First-principles data

Within r2SCAN with HSE06's shift, amorphous Hf58Ta29Zr7Al6 oxide (remark: a learned potential made the glass) is found to have a computed Tauc band gap of 4.87 eV and a refractive index at a wavelength of 633 nm of 2.112.
a-Ge$_{25}$Sb$_{20}$Se$_{55}$ was studied in r2SCAN with HSE06's shift (remark: a learned potential made the glass; this method failed a lab check: Tauc gap, between like materials), where its computed Tauc band gap equals 0.978 eV.
a-Ge$_{20}$Te$_{65.6}$Se$_{14.4}$ was studied in HSE06 (remark: a learned potential made the glass), where its computed band gap excluding tail states equals 1.43 eV.
Within r2SCAN+rVV10, amorphous 59GeO$_{2}$·41SiO$_{2}$ (remark: a learned potential made the glass) is found to have a mass density of 3.083 g cm⁻³, an elastic modulus (E) of 50.3 GPa, a ⟨CN_cation⟩ of 4.04, an avg. bond length of 1.698 angstrom and a formation energy per atom of -2.22 eV per atom.
Within r2SCAN with HSE06's shift, amorphous 90HfO$_{2}$·5GeO$_{2}$·5TeO$_{2}$ (remark: a learned potential made the glass) is found to have a computed Tauc band gap of 4.87 eV and a refractive index at a wavelength of 633 nm of 2.085.
a-Ge$_{33}$S$_{40}$Se$_{27}$ was studied in r2SCAN (remark: a learned potential made the glass), where its ε(0) equals 6.91.
Within r2SCAN+rVV10, a-Al$_{0.54}$Y$_{0.36}$Sr$_{0.1}$O$_{1.055}$N$_{0.264}$ (remark: a learned potential made the glass) is found to have a mass density of 4.062 g cm⁻³, an elastic modulus (E) of 120 GPa, a ⟨CN_cation⟩ of 5.08, an avg. bond length of 2.134 angstrom and a formation energy per atom of -3.03 eV per atom.
Within r2SCAN, amorphous 76.5SiO$_{2}$-19.1B$_{2}$O$_{3}$-4.3Y$_{2}$O$_{3}$ (mol%) (remark: a learned potential made the glass) is found to have an ε(0) of 4.30.
amorphous Sb40Ge13Te47 was studied in r2SCAN with HSE06's shift (remark: a learned potential made the glass; this method failed a lab check: Tauc gap, between like materials), where its computed Tauc band gap equals 0.426 eV.
amorphous La77Lu23 oxynitride with 14% N was studied in r2SCAN with HSE06's shift (remark: a learned potential made the glass), where its computed Tauc band gap equals 3.17 eV and its refractive index at a wavelength of 633 nm equals 2.171.
Within HSE06, amorphous 51.9SiO$_{2}$-24.4Ta$_{2}$O$_{5}$-23.7Y$_{2}$O$_{3}$ (mol%) (remark: a learned potential made the glass) is found to have a computed bandgap energy with band tails included of 5.19 eV.
Within r2SCAN with HSE06's shift, amorphous Si54N46 at 2.782 g/cm³ (remark: a learned potential made the glass; this method failed a lab check: refractive index) is found to have a refractive index at a wavelength of 633 nm of 2.824.
amorphous 28.9Al$_{2}$O$_{3}$-42.3SiO$_{2}$-12B$_{2}$O$_{3}$-16.9SrO (mol%) was studied in r2SCAN with HSE06's shift (remark: a learned potential made the glass), where its computed Tauc band gap equals 6.41 eV and its refractive index at a wavelength of 633 nm equals 1.567.
Within r2SCAN+rVV10, amorphous Ge46Sb16Te38 (remark: a learned potential made the glass) is found to have a mass density of 5.603 g cm⁻³, an elastic modulus (E) of 34.1 GPa, a mean coordination of 3.16, an avg. bond length of 2.684 angstrom and a formation energy per atom of 0.0867 eV per atom.
Within r2SCAN+rVV10, amorphous Hf50Y39Si11 oxide (remark: a learned potential made the glass) is found to have a mass density of 7.213 g cm⁻³, an elastic modulus (E) of 138 GPa, a ⟨CN_cation⟩ of 6.32, an avg. bond length of 2.166 angstrom and a formation energy per atom of -3.72 eV per atom.
Within r2SCAN+D3, a-Sb$_{24}$Ge$_{23}$Ga$_{12}$Se$_{41}$ (remark: a learned potential made the glass) is found to have a formation energy per atom of -0.170 eV per atom.
Fe$_{74}$B$_{13}$Sc$_{13}$ metallic glass was studied in r2SCAN (remark: a learned potential made the glass), where its mass density equals 6.492 g cm⁻³, its mean coordination equals 12.1, its avg. bond length equals 2.590 angstrom and its formation energy per atom equals 0.0269 eV per atom.
a-Ge$_{18}$As$_{16}$Sb$_{5}$Te$_{61}$ was studied in r2SCAN with HSE06's shift (remark: a learned potential made the glass), where its refractive index at a wavelength of 1550 nm equals 4.405.
amorphous 66.7SiO$_{2}$-17.3P$_{2}$O$_{5}$-16B$_{2}$O$_{3}$ (mol%) was studied in r2SCAN (remark: a learned potential made the glass), where its ε(0) equals 3.99.
Within r2SCAN, amorphous Al54Y32Sr14 oxynitride with 12% N (remark: a learned potential made the glass) is found to have an ε(0) of 12.8.
amorphous Si71P17Ca12 oxide was studied in r2SCAN with HSE06's shift (remark: a learned potential made the glass), where its computed Tauc band gap equals 7.27 eV and its refractive index at a wavelength of 633 nm equals 1.498.
amorphous 42.9In$_{2}$O$_{3}$-40GeO$_{2}$-17.1SnO$_{2}$ (mol%) was studied in r2SCAN+rVV10 (remark: a learned potential made the glass), where its mass density equals 6.223 g cm⁻³, its elastic modulus (E) equals 101 GPa, its ⟨CN_cation⟩ equals 5.43, its avg. bond length equals 2.064 angstrom and its formation energy per atom equals -1.78 eV per atom.
a-Ge$_{16}$Se$_{54}$S$_{30}$ was studied in r2SCAN (remark: a learned potential made the glass), where its ε(0) equals 6.34.
Within r2SCAN with HSE06's shift, amorphous 57.8Ta$_{2}$O$_{5}$-14.7Bi$_{2}$O$_{3}$-27.6SiO$_{2}$ (mol%) (remark: a learned potential made the glass) is found to have a computed Tauc band gap of 4.40 eV and a refractive index at a wavelength of 633 nm of 2.094.